{"compound": "bare Ru(0001) slab", "system": "reaction HfCl4 → HfCl3* + Cl* at a full inhibitor layer of 1-hexene (bound by BuCHCH2 → C6H11* + ½ H2; 4.4 per nm²), less one molecule per cell,, supercell area of 1.57 nm²", "method": "r²SCAN+rVV10", "remark": "the inhibitors move aside, over an unknown barrier", "Bader charge of the reacting Ru atom at the transition state [e]": 0.21, "Bader charge of the reacting Hf atom at the transition state [e]": 2.23, "Bader charge of the reacting Cl atom at the transition state [e]": -0.53}